DFT results

## Pt₄Cu in I4/m, no. 87
EAM (force field) results
V/N: 14.1 Å³ per atom

## HfTa₃C₂ in C2/m, no. 12
r2SCAN results
V/N: 14.3 Å³ per atom

## ordered CoSi₀.₂₅Ge₀.₇₅ in Cm, no. 8
LDA results
V/N: 12.2 Å³ per atom

## LaPtAuGa₂ in P4/nmm, no. 129
PET-OMAD-S (machine-learned potential) results
V/N: 19.8 Å³ per atom